First-principles data

| compound | symmetry | case | theory | result |
|---|---|---|---|---|
| magnesium titanium nitride (MgTiN2) | I-42d | temperature: 300 | HSE | κL along the highest-κL direction (BTE, HSE06, 300 K) 64.32 W/m·K; average lattice thermal conductivity without isotope scattering at 300 K from the Boltzmann transport equation using HSE06 63.42 W/m·K; Γ_4ph/Γ_total of heat-carrying modes (300 K, BTE, HSE06) 2.5 %; phonon mean free path at 50% cumulative lattice thermal conductivity at 300 K (BTE, HSE06) 83.4 nm; κph(300 K) along a from HSE06 Boltzmann transport calculations 56.02 W/m·K; BTE-calculated LTC along the b axis at 300 K using HSE06 56.02 W/m·K |
| RbAsP2O7 | C2 | - | r²SCAN | D_calc 3.08 g/cm³; energy relative to the most stable decomposition products 49 meV per atom; cohesive energy 4.84 eV atom⁻¹ |